Simulation summary

r²SCAN run on Lu2Mo2C3 (space group C2/m, #12) finished: average imaginary part of the interband relative permittivity (800–2500 nm) = 27
r²SCAN run on Y2Zn3Ga4Al (space group P-4m2) finished: average imaginary part of the interband relative permittivity (800–2500 nm) = 35